At the DFT-r2SCAN level, Mg2RuAl (P4mm, no. 99) shows a minimum Ru–Al interatomic distance of 2.50 angstrom and a minimum Mg–Al interatomic distance of 2.71 angstrom.
According to r2SCAN+rVV10, RbGeSbSe3 (P2_1/m, no. 11) has a minimum Ge–Se interatomic distance of 2.46 angstrom, a minimum Sb–Se interatomic distance of 2.77 angstrom and a minimum Rb–Se interatomic distance of 3.46 angstrom.
At the r2SCAN+U level, Ba4CeMn3O12 (R-3m, no. 166) shows a minimum Mn–O interatomic distance of 1.86 angstrom, a minimum Ce–O interatomic distance of 2.21 angstrom and a minimum Ba–O interatomic distance of 2.82 angstrom.
At the DFT-r2SCAN level, ThHf2N4 (Cmcm) shows a minimum Hf–N interatomic distance of 2.16 angstrom and a minimum Th–N interatomic distance of 2.34 angstrom.
At the r2SCAN+U level, BaCuHg2F8 (P-1, no. 2) shows a minimum Cu–F interatomic distance of 1.87 angstrom, a minimum Hg–F interatomic distance of 2.28 angstrom and a minimum Ba–F interatomic distance of 2.55 angstrom.
According to DFT-r2SCAN, Sr2Zn(OH)6 (P2_1/c, no. 14) has a minimum O–H interatomic distance of 0.97 angstrom, a minimum Zn–O interatomic distance of 2.03 angstrom and a minimum Sr–O interatomic distance of 2.51 angstrom.
According to DFT-r2SCAN, Lu5Ni19B6 (P6/mmm) has a minimum Ni–B interatomic distance of 2.02 angstrom, a shortest Ni–Ni bond length of 2.44 angstrom, a minimum Lu–Ni interatomic distance of 2.80 angstrom and a minimum Lu–B interatomic distance of 2.82 angstrom.
According to r2SCAN+rVV10, TlSrNpBr6 (P-31c, no. 163) has a minimum Np–Br interatomic distance of 2.90 angstrom, a minimum Sr–Br interatomic distance of 3.03 angstrom and a minimum Tl–Br interatomic distance of 3.28 angstrom.
At the DFT-r2SCAN level, YAu (Pnma, no. 62) shows a minimum Y–Au interatomic distance of 2.99 angstrom.
According to DFT-r2SCAN, Ti3Ni2Al3 (P-62m) has a minimum Ti–Ni interatomic distance of 2.52 angstrom and a minimum Ni–Al interatomic distance of 2.63 angstrom.
At the DFT-r2SCAN level, La3Zn8In3 (Immm, no. 71) shows a shortest Zn–Zn bond length of 2.52 angstrom, a minimum Zn–In interatomic distance of 2.68 angstrom, a shortest In–In bond length of 3.12 angstrom and a minimum La–Zn interatomic distance of 3.20 angstrom.
According to r2SCAN+rVV10, Cs2TlSbO4 (I-4, no. 82) has a minimum Sb–O interatomic distance of 1.89 angstrom, a minimum Tl–O interatomic distance of 2.61 angstrom and a minimum Cs–O interatomic distance of 2.90 angstrom.
According to DFT-r2SCAN, Ca2MgPt4Sn3 (P-4m2) has a minimum Pt–Sn interatomic distance of 2.60 angstrom, a minimum Mg–Pt interatomic distance of 2.68 angstrom and a minimum Ca–Sn interatomic distance of 3.37 angstrom.
According to r2SCAN+U, TlNiAtO6 (P312, no. 149) has a minimum At–O interatomic distance of 2.01 angstrom, a minimum Ni–O interatomic distance of 2.03 angstrom and a minimum Tl–O interatomic distance of 2.28 angstrom.
According to r2SCAN+rVV10, C20H20I3N4O2Re (P-1, no. 2) has a minimum H–C interatomic distance of 1.08 angstrom, a minimum N–C interatomic distance of 1.35 angstrom, a minimum Re–O interatomic distance of 1.76 angstrom and a shortest I–I bond length of 2.94 angstrom.
According to r2SCAN+rVV10, SrUI6 (C2/c, no. 15) has a minimum U–I interatomic distance of 3.00 angstrom and a minimum Sr–I interatomic distance of 3.24 angstrom.